First-principles data

CoIr2PdSi4 (Pm, monoclinic)
functional: SevenNet-l3i5 (machine-learned potential)
GH: 42.83 GPa
modulus of elasticity (Hill average): 118.5 GPa
maximum zone-centre vibrational frequency of the computational cell: 413.7 cm-1
Poisson's ratio from the Hill-averaged bulk and shear moduli: 0.383
vL (polycrystal): 4.806 km/s
isotropic aggregate VS: 2.090 km/s